DFT results

When MgSnSe2 (P4/nmm, tetragonal) is calculated with MACE-MPA-0 (machine-learned potential) (remark: doubtful: it includes the strain energy of another functional's geometry), the ΔEf is -0.61 eV atom⁻¹.
We ran MACE-MPA-0 (machine-learned potential) on TiNi3GeSi3 (Pm, monoclinic) (remark: without LO-TO splitting) and found that its highest optical phonon frequency at Γ is 350 1/cm.